LAK with a full core hole on r2SCAN geometries predicts that a hydroxyl's O at interstitial H (charge +1) in amorphous InGaZnO₄ cooled from the melt at 3 K/ps (remark: such values missed their lab check; a learned potential made the glass; some sites include a lasting rearrangement of the glass) has a centre of gravity of the oxygen K-edge X-ray absorption from 528 to 548 eV, with 1 eV broadening and the energy scale set by the measured ZnO peak, largest of 33 site values of 540.03 eV, a 1-standard-deviation spread in the center of gravity of the O K-edge absorption spectrum over 33 sites of 0.28 eV, a centroid of the O K-edge X-ray absorption spectrum between 528 and 548 eV, broadened by 1 eV, aligned to the experimental peak of ZnO and averaged over the 3 sites where O is coordinated by 2 In of 539.26 eV, a normalized first moment of the O K-edge XAS (528 to 548 eV, 1 eV broadening, aligned to the measured ZnO peak), averaged across the 5 sites with bonds to 2 In and 1 Zn of 539.15 eV, a normalized first moment of the O K-edge XAS (528 to 548 eV, 1 eV broadening, aligned to the measured ZnO peak), averaged across the 4 sites with bonds to 1 In and 1 Ga of 539.62 eV and a 3-site mean of the normalised first moment M_1/M_0 of the O K-edge XAS for absorbers bonded to 1 In, 1 Ga and 1 Zn (528–548 eV integration window, 1 eV broadening, calibrated against the measured ZnO peak) of 539.30 eV.

r2SCAN with a full core hole predicts that the O atom (of those within 4 Å) whose 1s level changes most at an O vacancy (charge 0) in amorphous Ga-Zn oxide (Ga:Zn = 1:5) (remark: such values missed their lab check; a learned potential made the glass; some sites include a lasting rearrangement of the glass) has a normalized first moment of the O K-edge XAS (528 to 548 eV, 1 eV broadening, aligned to the measured ZnO peak), averaged across the 8 sites with bonds to 1 Ga and 2 Zn of 538.72 eV, a normalized first moment of the O K-edge XAS (528 to 548 eV, 1 eV broadening, aligned to the measured ZnO peak), averaged across the 6 sites with bonds to 1 Ga and 3 Zn of 538.69 eV, a centroid of the O K-edge X-ray absorption spectrum between 528 and 548 eV, broadened by 1 eV, aligned to the experimental peak of ZnO and averaged over the 3 sites where O is coordinated by 3 Zn of 538.70 eV, a centroid of the O K-edge X-ray absorption spectrum between 528 and 548 eV, broadened by 1 eV, aligned to the experimental peak of ZnO and averaged over the 9 sites where O is coordinated by 4 Zn of 538.73 eV, an O K-edge XAS onset shift vs. the same atom without the defect (mean of 28 sites) of -0.29 eV and an O K-edge XANES onset shift vs. the same atom without the defect (min of 28 sites) of -0.61 eV.

r2SCAN with half a core hole gives the O atom (of those within 4 Å) whose 1s level changes most at an O vacancy (charge +2) in a-In₂O₃ (remark: such values missed their lab check; a learned potential made the glass; some sites aren't minima in HSE06; some sites include a lasting rearrangement of the glass) an O K-edge NEXAFS centroid position (528 to 548 eV, broadened by 1 eV, energy axis calibrated on the experimental ZnO peak, mean of 29 absorbing sites) of 538.21 eV, a spectral centre of mass of the O K-edge absorption (528 to 548 eV, 1 eV smearing, calibrated using the measured peak of ZnO, minimum among 29 sites) of 537.69 eV, a centre of gravity of the oxygen K-edge X-ray absorption from 528 to 548 eV, with 1 eV broadening and the energy scale set by the measured ZnO peak, largest of 29 site values of 538.78 eV, a 1-standard-deviation spread in the center of gravity of the O K-edge absorption spectrum over 29 sites of 0.25 eV, a centroid of the O K-edge X-ray absorption spectrum between 528 and 548 eV, broadened by 1 eV, aligned to the experimental peak of ZnO and averaged over the 17 sites where O is coordinated by 3 In of 538.27 eV and a centroid of the O K-edge X-ray absorption spectrum between 528 and 548 eV, broadened by 1 eV, aligned to the experimental peak of ZnO and averaged over the 11 sites where O is coordinated by 4 In of 538.12 eV.

r2SCAN with half a core hole gives a hydroxyl's O at interstitial H (charge +1) in amorphous In-Ga-Zn-O (In:Ga:Zn = 5:1:3) (remark: such values missed their lab check; a learned potential made the glass; some sites aren't minima in HSE06; some sites include a lasting rearrangement of the glass) an O K-edge NEXAFS centroid position (528 to 548 eV, broadened by 1 eV, energy axis calibrated on the experimental ZnO peak, mean of 25 absorbing sites) of 539.95 eV, a spectral centre of mass of the O K-edge absorption (528 to 548 eV, 1 eV smearing, calibrated using the measured peak of ZnO, minimum among 25 sites) of 539.35 eV, a centre of gravity of the oxygen K-edge X-ray absorption from 528 to 548 eV, with 1 eV broadening and the energy scale set by the measured ZnO peak, largest of 25 site values of 540.25 eV, a 1-standard-deviation spread in the center of gravity of the O K-edge absorption spectrum over 25 sites of 0.24 eV, a normalized first moment of the O K-edge XAS (528 to 548 eV, 1 eV broadening, aligned to the measured ZnO peak), averaged across the 8 sites with bonds to 2 In and 1 Zn of 539.82 eV and a centroid of the O K-edge X-ray absorption spectrum between 528 and 548 eV, broadened by 1 eV, aligned to the experimental peak of ZnO and averaged over the 7 sites where O is coordinated by 3 In of 539.95 eV.

r2SCAN with a full core hole gives a hydroxyl's O at interstitial H (charge +1) in amorphous gallium-zinc oxide (1:1 Ga:Zn) (remark: such values missed their lab check; a learned potential made the glass; some sites include a lasting rearrangement of the glass) a centroid of the O K-edge X-ray absorption spectrum between 528 and 548 eV, broadened by 1 eV, aligned to the experimental peak of ZnO and averaged over the 6 sites where O is coordinated by 2 Ga of 539.71 eV, a normalized first moment of the O K-edge XAS (528 to 548 eV, 1 eV broadening, aligned to the measured ZnO peak), averaged across the 12 sites with bonds to 1 Ga and 1 Zn of 539.51 eV, a normalized first moment of the O K-edge XAS (528 to 548 eV, 1 eV broadening, aligned to the measured ZnO peak), averaged across the 9 sites with bonds to 1 Ga and 2 Zn of 539.54 eV, a centroid of the O K-edge X-ray absorption spectrum between 528 and 548 eV, broadened by 1 eV, aligned to the experimental peak of ZnO and averaged over the 5 sites where O is coordinated by 3 Zn of 539.23 eV, an O K-edge XAS onset shift vs. the same atom without the defect (mean of 32 sites) of 1.70 eV and an O K-edge XANES onset shift vs. the same atom without the defect (min of 32 sites) of 0.69 eV.

r2SCAN with a full core hole predicts that a random O atom in amorphous In-Ga oxide (In:Ga = 2:1) (defect-free) (remark: such values missed their lab check; a learned potential made the glass) has a centroid of the O K-edge X-ray absorption spectrum between 528 and 548 eV, broadened by 1 eV, aligned to the experimental peak of ZnO and averaged over the 12 sites where O is coordinated by 4 In of 538.28 eV and a normalized first moment of the O K-edge XAS (528 to 548 eV, 1 eV broadening, aligned to the measured ZnO peak), averaged across the 6 sites with bonds to 1 In and 2 Ga of 538.66 eV.

r2SCAN with a full core hole gives a random O atom in a-Ga₂O₃ (non-defective) (remark: such values missed their lab check; a learned potential made the glass) a centroid of the O K-edge X-ray absorption spectrum between 528 and 548 eV, broadened by 1 eV, aligned to the experimental peak of ZnO and averaged over the 56 sites where O is coordinated by 3 Ga of 538.96 eV and a centroid of the O K-edge X-ray absorption spectrum between 528 and 548 eV, broadened by 1 eV, aligned to the experimental peak of ZnO and averaged over the 5 sites where O is coordinated by 4 Ga of 538.96 eV.